Computed values

crystal; symmetry; method; volume per atom [A^3/atom]
VW2Se4Te2; P3m1; rVV10; 23